The reaction OH* + N2H4 → NHNH2* + H2O (surface group's replacement) on hydroxylated rutile SnO2(110), with 4.7 terminal OH and 4.7 bridging OH per nm² (1.29 nm² cell) was studied in r2SCAN+rVV10 (remark: charge probably enters the slab's conduction band, so it's sensitive to the k-mesh and method; sensitive to the slab's thickness), where its Bader net atomic charge on the reacting Sn atom, transition state equals 2.49 e, its Bader net atomic charge on the reacting O atom, transition state equals -1.27 e, its Bader net atomic charge on the reacting N atom, transition state equals -0.54 e and its Bader net atomic charge on the reacting H atom, transition state equals 0.63 e.